First-principles data

crystal  symmetry  method  volume [Å³ per atom]
tetragonal LuGa$_{3}$(NO$_{2}$)$_{4}$(NO$_{3}$)$_{16}$  I-4  HSE06+D3  13.3